When orthorhombic Fe2Co3Pt (Cmmm, orthorhombic) is calculated with PET-OMat-S (machine-learned potential), the formation energy is -0.03 eV per atom.

When trigonal HfSiC2 (P3m1, trigonal) is calculated with rev-vdW-DF2 (remark: doubtful: it includes the strain energy of another functional's geometry), the formation energy is -0.10 eV per atom.

We ran r2SCAN+D4+SOC on tetragonal Cs2RbBr3 (I4/mmm, tetragonal) (remark: doubtful: it includes the strain energy of another functional's geometry) and found that its formation energy is -2.12 eV per atom.

We ran DFT-PBE on monoclinic KLiMoO4 (Cm, monoclinic) and found that its formation energy is -2.12 eV per atom.

When monoclinic Mg3Hg3Zn2S8 (C2/m, monoclinic) is calculated with DFT-r2SCAN, the formation energy is -0.83 eV per atom.

We ran PET-OMAD-S+D3(BJ) (machine-learned potential) on monoclinic HfPtSe4 (P2/m, monoclinic) and found that its formation energy is -0.75 eV per atom.

When monoclinic Ga4As3F3 (C2, monoclinic) is calculated with PET-MAD-S 1.6 (machine-learned potential), the formation energy is -1.13 eV per atom.

When rhombohedral TiWCN (R3m, rhombohedral) is calculated with DFT-PBE, the formation energy is -0.69 eV per atom.

When orthorhombic Si2Sb2O (Cmc2_1, orthorhombic) is calculated with DFT-PBE (remark: doubtful: it includes the strain energy of another functional's geometry), the formation energy is -0.45 eV per atom.

When monoclinic IrCoNi2Si4 (Pm, monoclinic) is calculated with DFT-PBE (remark: doubtful: it includes the strain energy of another functional's geometry), the formation energy is -0.53 eV per atom.

We ran SevenNet-l3i5 (machine-learned potential) on WMo2C3 (P-6m2) and found that its formation energy is -0.20 eV per atom.

We ran rev-vdW-DF2 on orthorhombic BaPbO2 (Pma2, orthorhombic) and found that its formation energy is -2.05 eV per atom.

We ran DFT-r2SCAN on In2GaSb3 (P3m1) (remark: doubtful: it includes the strain energy of another functional's geometry) and found that its formation energy is -0.22 eV per atom.

We ran AM05 on GeTa4C4Sn (P3m1) (remark: doubtful: it includes the strain energy of another functional's geometry) and found that its formation energy is 0.20 eV per atom.

We ran DFT (LDA) on Ti4Cu5Ni (P4/mmm) (remark: doubtful: it includes the strain energy of another functional's geometry) and found that its formation energy is 0.02 eV per atom.

We ran PBE+D3 on monoclinic Cu2CdZnO4 (Pm, monoclinic) (remark: doubtful: it includes the strain energy of another functional's geometry) and found that its formation energy is -0.71 eV per atom.

When cubic ZrCoP (F-43m, cubic) is calculated with PET-OMat-S (machine-learned potential), the formation energy is -1.00 eV per atom.

When rhombohedral MnCoNi6 (R-3m, rhombohedral) is calculated with SevenNet-l3i5 (machine-learned potential), the formation energy is 0.07 eV per atom.

When orthorhombic V3Ga (Cmmm, orthorhombic) is calculated with DFT (LDA) (remark: doubtful: it includes the strain energy of another functional's geometry), the formation energy is -0.06 eV per atom.

We ran DFT-PBE on tetragonal RuCu (P4/mmm, tetragonal) and found that its formation energy is 0.38 eV per atom.

We ran MACE-MPA-0 (machine-learned potential) on MgZnO2 (P3m1) (P3m1 order with 17% unlike pairs) and found that its formation energy is -2.17 eV per atom.

We ran DFT (LDA) on hexagonal RuNi2Cu (P-6m2, hexagonal) (remark: doubtful: it includes the strain energy of another functional's geometry) and found that its formation energy is 0.15 eV per atom.

When Cu4SeTe3 (P4mm) is calculated with vdW-DF-cx, the formation energy is 0.05 eV per atom.

We ran PET-OMat-S+D3(BJ) (machine-learned potential) on trigonal In3Ga2AlN6 (P3m1, trigonal) and found that its formation energy is -0.39 eV per atom.